Calculated properties

Crystal	Symmetry	Case	Theory	Remark	Result
P on Si's site near the interface of SiO2 on Si0.75Ge0.25(001) strained to Si	-	1.1 Å into the amorphous SiO2 from interface 1, at a site bonded to 4 O	TASK	one site in one model; shallow levels aren't counted	energetically favoured charge state with E_F at the top of the Si0.75Ge0.25 valence band 1 e; thermodynamically stable charge state at E_F = E_CBM in Si0.75Ge0.25 -1 e
amorphous InGaZnO4 with a low mass density of 4.75 g cm⁻³	-	O atom (neighbours Ga at 1.84 Å (which has 4 O), Ga at 1.86 Å (3 O), Zn at 1.91 Å (4 O); 2.99 Å from the defect) at an O vacancy with one H 3.6 Å away (charge 0; as H on metal; the missing O was bonded to 1 In, 2 Ga and 1 Zn; the metals nearest to the vacant site are Ga at 1.8 Å, Zn at 2.7 Å, Ga at 3.0 Å, Ga at 3.4 Å and Ga at 3.7 Å)	HSE06 on r²SCAN geometries	not checked against measurements; a learned potential made the glass; this form is never the stable one in HSE06	A_iso(¹⁷O) -94.0 MHz; oxygen-17 principal hyperfine parameter A of smallest magnitude -81.0 MHz; intermediate-magnitude principal value of the ¹⁷O hyperfine tensor -81.0 MHz; principal ¹⁷O hyperfine coupling constant of largest magnitude -120 MHz
monoclinic zirconium oxide	P21/c	yttrium-yttrium pair (Y_Zr–Y_Zr), charge -1, spin 1/2, about C1 symmetry, nucleus: O with 2 Zr at 2.00 to 2.10 Å and 1 Y at 2.18 Å, 2.86 Å from the atom with the most spin	HSE06	this charge is never the stable one	p-orbital spin population in the atom's PAW sphere 0.018 electrons
clean Si(111)-2×2 with adatoms	-	reaction Si3H8(g) → Si3H7* + H* (dissociative adsorption; Si3H7 goes to the Si rest atom and H to the Si adatom) at an adatom and the nearest rest atom (bare Si and bare Si), 1.54 nm² cell	transition-state theory on rev-vdW-DF2//r²SCAN+rVV10	r2SCAN+rVV10 missed its lab check on barriers; a lower path may exist	log k (base 10, s⁻¹) referenced to the adsorbed state, T = 800 °C 9.1; log k (base 10, s⁻¹) referenced to the adsorbed state, T = 1000 °C 9.5
NH3(ads) → NH2(ads) + H(ads) on Mo(321) at a C6H6 precoverage of 1.2 nm⁻²	-	A = 1.67 nm²	optB88-vdW//rev-vdW-DF2	the same calculation in rev-vdW-DF2 missed its lab check on clean surfaces' barriers; any barrier to entering the layer is left out	TS energy vs. gas-phase reactant -0.45 eV
hexagonal TaN (tantalum mononitride)	P-6m2	freestanding nanowire (growth direction [2-1-10], diameter 1.56 nm), 52 atoms per unit cell, composition Ta26N26	RPBE on rescaled r²SCAN geometries	not checked against measurements	energy per atom relative to the bulk crystal at 0 K 0.497 eV atom⁻¹; excess energy per unit nominal surface area at 0 K 2.83 J m⁻²
HfZrO4	Pc	F on O's site next to Si on Hf's site, polar orthorhombic phase, Hf and Zr in alternate (001) planes, charge 0, spin 1/2, on the O site with 2 Hf and 1 Zr at a mean 2.11 Å, about C1 symmetry, nucleus: Zr with 7 O at 2.10 to 2.29 Å, 3.3 Å from the atom with the most spin	DD-PBE0 on HSE06 geometries	this charge is never the stable one; the isotropic part is numerically unsure by about 3 MHz; the isotropic part lacks core polarization	⁹¹Zr Fermi contact term A_iso -6.18 MHz
zinc blende Si0.5Ge0.5	-	interstitial manganese (Mn_i), an ordered alloy, charge 0, spin 3/2, about C3v symmetry, nucleus: Si with 4 Ge at 2.40 Å, 9.91 Å from the atom with the most spin, mean of 3 alike	PBEsol on HSE06 geometries	the ground state is unsure	spin-up minus spin-down electron count in the atom's Voronoi cell 0.000 electrons
reaction Ru(EtCp)2* → Ru(EtCp)* + (EtCp)* on Ru(10-15) precovered with 11.8 H per nm²	-	A = 1.69 nm²	optB88-vdW//rev-vdW-DF2	the same calculation in rev-vdW-DF2 missed its lab check on clean surfaces' barriers	TS energy vs. gas-phase reactant -1.06 eV; ΔE_TS relative to the clean surface (gas-phase reference for both) 1.80 eV
hydroxylated monoclinic HfO2(001) surface carrying 7.6 bridging OH per nm²	-	ordered monolayer of the aminosilane C10H17NSi (O-H* + R-SiMe2(NMe2) → O-SiMe2R* + HNMe2, R = phenyl), 2.53 molecules/nm², 2 per cell	optB88-vdW on rev-vdW-DF2 geometries	this kind of calculation missed its lab check; such changes were mostly too negative	work function shift ΔΦ on coating (vacuum-level step, excluding band bending) -0.48 eV
clean Ag(111)	-	ordered monolayer of the phosphonic acid C12H24F3O3P (R-PO(OH)2 → RPO3H* + ½ H2, R = 12,12,12-trifluorododecyl), 3.97 molecules/nm², 2 per cell	rev-vdW-DF2	this kind of calculation missed its lab check; such tilts were far too large	mean chain tilt from the substrate normal 44 deg
anatase TiO2	I41/amd	F on O's site next to N on O's site, charge 0, Cs symmetry, atom: the defect's N, with 3 Ti as neighbours	RPBE at r²SCAN's lattice	-	Einstein frequency along the stiffest axis (all other atoms fixed) 750 cm-1
amorphous indium gallium zinc oxide with an atomic ratio of In:Ga:Zn = 2:1:1	-	hydroxyl's O at an O vacancy holding two H (charge +2)	LAK ΔSCF on r²SCAN geometries	a learned potential made the glass; without the cell's charged background, about 0.2 eV higher per unit of positive charge; some sites include a lasting rearrangement of the glass	average O 1s binding energy shift of 8 sites with respect to the O average in the defect-free film 1.83 eV; O 1s BE shift vs. the defect-free film's O mean (lowest of 8 sites) 1.33 eV; O 1s core-level binding energy shift relative to the O average in the defect-free film (maximum over 8 sites) 2.27 eV
indium zinc oxide (amorphous, 1 In per 1 Zn)	-	In atom (neighbours O at 2.13, 2.15, 2.21, 2.22 and 2.28 Å; H at 1.93 Å; nearest metal Zn at 3.13 Å; 1.92 Å from the defect) at an O vacancy holding one H (charge +1; as H on metal; the missing O was bonded to 3 In; nearest metals In at 1.9 Å, In at 2.3 Å, In at 2.6 Å, Zn at 3.3 Å and Zn at 3.3 Å)	r2SCAN	not checked against measurements; a learned potential made the glass; includes a lasting rearrangement of the glass; without the cell's charged background, about 0.2 eV higher per unit of positive charge; with the core hole its sign may differ	initial-state In 1s binding energy relative to the average for indium in the defect-free film 0.05 eV; initial-state indium 1s core-electron binding energy minus that of the same atom without the defect 0.18 eV
a shorted capacitor of tetragonal (P4mm) PbTiO3 (001) between RuO2-ended SrRuO3(001) electrodes	-	17 cation planes thick, ending in PbO, cubic perovskite SrRuO3 strained to fit the film, abrupt single-domain model, with La in place of all the outermost cations at its top interface, polarized away from the top interface, planes counted from the interface that the polarization points away from	r²SCAN+rVV10	not checked against measurements	out-of-plane polar displacement of cations relative to anions in cation layer 13 0.38 Å; out-of-plane polar displacement of cations relative to anions in cation layer 14 0.29 Å; out-of-plane polar displacement of cations relative to anions in cation layer 15 0.38 Å; out-of-plane polar displacement of cations relative to anions in cation layer 16 0.28 Å; out-of-plane polar displacement of cations relative to anions in cation layer 17 0.37 Å
the gas-phase silylation Mo(CH2CHCH2)4 + SiH4 → Mo(CH2CHCH2)3(SiH3) + CH3CHCH2	-	-	ωB97X-D3(BJ)	-	distance between the newly bonded Mo and Si atoms in the first product 2.53 Å; Mayer bond order (MBO) of the newly formed Mo–Si bond in the first product 0.78; Hirshfeld stockholder charge on the first product's molybdenum atom 0.45 e; H-C bond length in the second product (bond formed by the reaction) 1.10 Å; H-C Mayer BO (bond formed, product 2) 0.96
zinc blende ZnTe	-	interstitial hydrogen (H_i), charge state -1	r²SCAN + T-matrix	not checked against measurements; the defect's scattering is probably a little low; a charged defect's resonance can depend on the cell's size; rough, as an atom is too loosely held to be harmonic	first (lowest) phonon-scattering resonance frequency, from phase shifts, whether sharp or broad 0.88 THz
zinc blende gallium(III) arsenide	F-43m	selenium-hydrogen pair (Se_As–H_i), M_tot = 0 μ_B at q = +2, M_tot = 1 μ_B at q = +1, metastable state at q = +1	HISS	one charge is never the lowest (negative U); the pair isn't bound at some charges; from an extrapolated curve; such barriers missed their lab check, and real ones can be far lower	E_b,n (classical, CC diagram, q = +2 before capture) 0.06 eV
wurtzite ZnO	P63mc	P on O's site, net spin 0 μB at charge +5 and 1 μB at charge +4, in a metastable form at charge +5	r2SCAN	it has rearranged away from the named sites; the same atoms are lower as another defect; one charge is never the lowest (negative U); an unsure charge correction	configuration coordinate displacement ΔQ for the +5/+4 transition 6.36 amu^½ Å; largest shift in atomic position between the relaxed +5 and +4 charge states 0.52 Å
O vacancy near the interface of SiO2 deposited on the polar faces of Al0.25Ga0.75N	-	1.0 Å into amorphous SiO2 from interface 1 (metal-polar Al0.25Ga0.75N(0001)/SiO2)	r2SCAN	one site in one model; a metastable level in HSE06; includes a wider rearrangement of the stack; the same calculation in HSE06 missed its lab check	trap energy E_T − E_V for the +2/+1 transition, with respect to the Al0.25Ga0.75N valence band 2.01 eV
gas-phase reaction HfCp2Cl2 + cyclo[CH2SiH2CH2SiH2] → Hf(CH2SiH2CH2SiH2(cyclo[CHCHCHCHCH]))CpCl2	-	second reactant: a molecular model of a carbosilane ring of two Si; surface modeled: a low-k organosilicate	r²SCAN-D4//ωB97X-D3(BJ)	not checked against measurements	reaction enthalpy ΔH_r (298 K) 38.6 kJ mol⁻¹
EtCp-covered RuAl(110) with Al/Ru termination	-	A = 1.77 nm²	rev-vdW-DF2	not checked against measurements; a forced packing, past saturation	E_form per adsorbate (mean, 4.5 nm⁻², reference states CH4(g), H2(g)) 6.46 eV
CH3Br adsorbate on a Si/Ti-terminated (131) slab of C54-type TiSi2 (bulk axes a < b < c)	-	-	detailed balance with unit sticking on r²SCAN+rVV10//rev-vdW-DF2	the same calculation in rev-vdW-DF2 missed its lab check on binding energies	lg(k_des/s⁻¹) at T = 200 °C 4.6; lg(k_des/s⁻¹) at T = 300 °C 6.4; lg(k_des/s⁻¹) at T = 400 °C 7.6
gas-phase reaction CuI → Cu + I	-	-	a collision-limit estimate on CCSD(T)//PBE0-D3(BJ) with Lindemann falloff	not checked against measurements; the program warned about an electronic state	upper bound on the rate constant as log10(k/s⁻¹), 300 °C, 100 Pa N2 -17.8
the reaction CO* → C* + O* on Al/Co-terminated CoAl(110) precovered with 6.6 O per nm²	-	0.91 nm² cell	optB88-vdW//rev-vdW-DF2	the same calculation in rev-vdW-DF2 missed its lab check on clean surfaces' barriers; the program warned about an electronic state	forward activation barrier from the adsorbed reactant 1.57 eV
monoclinic HfO2(001)/amorphous SiO2 stack	-	Si atom (bonded to 4 O at 1.62 to 1.66 Å; 2.7 Å from the defect's centre; 4.4 Å into the amorphous SiO2 from the interface) at an O vacancy (charge +2; 6.2 Å into the amorphous SiO2 from the interface) in a stack	HSE06	one small model of the interface; includes a wider rearrangement of the stack; atoms move off their sites	silicon partial atomic charge (IAO scheme, ground state) 1.84 e
clean Ir(111)	-	C atom (bonded to 2 C and Co, and to Ir of the surface) of intact adsorbed dicobalt hexacarbonyl tert-butylacetylene, adsorbed at a surface density of 0.63 × 10¹⁴ per cm²	r²SCAN ΔSCF on r²SCAN+rVV10 geometries	its lab check passed, but had no case like this; partly dissociated, with a bond stretched by over 18%; at best metastable, as a reacted form is lower	C 1s binding energy (referenced to the Fermi level, calibrated to one measured line) 283.63 eV
amorphous indium gallium zinc oxide with an atomic ratio of In:Ga:Zn = 10:1:1	-	O atom (neighbours In at 2.05 Å (which has 4 O), In at 2.11 Å (5 O), In at 2.23 Å (5 O); 2.37 Å from the defect) at an O vacancy holding one H (charge -1; as H on metal; the missing O was bonded to 4 In; nearest metals In at 1.7 Å, In at 1.9 Å, In at 2.6 Å, In at 2.6 Å and In at 4.0 Å)	r²SCAN ΔSCF	not checked against measurements; a learned potential made the glass; it may ionize in a larger cell; metals trap two of the electrons, and in HSE06 such forms are almost never as stable as charge +1; without the cell's charged background, about 0.2 eV higher per unit of positive charge	O 1s core-level shift (CLS) from the mean O binding energy in the pristine film 0.02 eV
wurtzite Al0.75Sc0.25N with Si on 8.33% of the cation sites and C on 8.33% of the anion sites	-	stress-free, one quasi-random Al32Sc12Si4C4N44 cell, lowest unconstrained path found for polarization reversal in 48 formula units	LDA	not checked against measurements	energy barrier to polarisation reversal, ΔE_b 82.7 meV per formula unit
w-aluminium nitride	-	nickel-on-aluminum substitution (Ni_Al), orientation-averaged, defect charge -1, spin moment 2 μ_B, neglecting scattering by free electrons and holes	HSE06 (partly with r²SCAN force constants) + T-matrix and Boltzmann transport	the same calculation in r2SCAN missed its lab check on dopants that give free carriers; the defect's scattering is probably a little low; leaves out scattering by the defect's spin or reorientation; from a small supercell, whose images affect the defect strongly; the force constants are rough	defect concentration for a 10% reduction in lattice thermal conductivity at 300 K 2.3e+18 per cm³; defect concentration for a 50% reduction in lattice thermal conductivity at 300 K 4.3e+19 per cm³
wurtzite gallium(III) nitride	-	lithium-silicon pair (Li_Ga–Si_Ga), charge 0, Cs symmetry, local vibrational mode: the 6th highest of 11, in a phonon gap	r2SCAN	-	kinetic energy distribution (KED) fraction for the 2nd most contributing of 3 N atoms located 1.79 Å from the defect Si 0.03; kinetic energy distribution (KED) fraction for the 3rd most contributing of 3 N atoms located 1.79 Å from the defect Si 0.02; polar angle θ of the displacement relative to c (defect Li) 76 deg
the reaction CoCp2* → Co(cyclo[CCHCHCHCH])(Cp)* + H* on Co/Si-terminated CoSi(100) precovered with 3.8 I per nm²	-	1.56 nm² cell	harmonic transition-state theory on rev-vdW-DF2	this method missed its lab check on clean surfaces' barriers; the search may have missed a lower arrangement of the layer; may be too fast, as any rise to the separated fragments isn't counted	log10 of the forward rate coefficient in s⁻¹ at 200 °C 10.5; log10 of the forward rate coefficient in s⁻¹ at 300 °C 10.9; log10 of the forward rate coefficient in s⁻¹ at 400 °C 11.2